Computed values

Task: estimate the r²SCAN result for Ca6In3Al [P21/m].
Answer: EFG tensor eigenvalue V_zz for Al 1.91 ×10²¹ V/m², asymmetry parameter η of the Al EFG tensor 0.60, magnitude of e²qQ/h at the Al site 6.76 MHz and max. NQR freq. (Al) 1.91 MHz

Task: estimate the r²SCAN result for NpBPO [Pmc21, orthorhombic].
Answer: EFG tensor eigenvalue V_zz for B 1.58 ×10²¹ V/m², asymmetry parameter η of the B EFG tensor 0.41, magnitude of e²qQ/h at the B site 1.56 MHz, max. NQR freq. (B) 0.799 MHz, EFG tensor eigenvalue V_zz for P 4.41 ×10²¹ V/m² and asymmetry parameter η of the P EFG tensor 0.63